{"formula": "TaRh2", "sg": "Immm", "xc": "PBEsol+SOC", "electronic density of states near the Fermi level (within about 0.2 eV) [states/eV per atom]": 1.102}
{"formula": "Au4Ga", "sg": "I-42m, tetragonal", "xc": "BEEF-vdW", "calculated band gap [eV]": 0.0}